formula; space group; method; result
BaCaRu2Ge2; P4mm; DFT (r2SCAN); "wavelength of the reflectance dip 420 nm; reflectance at the dip minimum 35 %"
monoclinic ZrMo2O8; C2/m; hybrid DFT (HSE06); "calculated Eg^dir 4.44 eV; calculated Eg^SOC 4.29 eV"
tetragonal CsNaU2O7; P4/mmm; DFT (r2SCAN); effective mass of conduction electrons within the a–b plane 19 m₀
monoclinic Y2MnF8; C2/m; r²SCAN+U; "electric field gradient (EFG) Vzz at yttrium nuclei 5.78 ×10²¹ V/m²; (Vxx − Vyy)/Vzz at the Y site 0.40; electric field gradient (EFG) Vzz at manganese nuclei 4.94 ×10²¹ V/m²; (Vxx − Vyy)/Vzz at the Mn site 0.15; magnitude of e²qQ/h at the Mn site 39.4 MHz; highest zero-field quadrupole resonance frequency of the Mn nuclei 11.8 MHz"